First-principles data

According to DFT-PBEsol, Cu2SiSeTe2 in Cmc21, #36 has a V/N of 23.6 Å^3/atom.
At the DFT (r2SCAN) level, Ga5P4As in Imm2, #44 (remark: doubtful) shows a me* of 0.34 m_0.
At the DFT-PBEsol level, Sr2LaBiO6 in R-3 shows an enthalpy of formation of -2.43 eV atom⁻¹.
According to DFT (r2SCAN), B-type lutetium oxide has a lowest optical-branch frequency at the BZ center (negative for an imaginary mode) of 65.81 1/cm.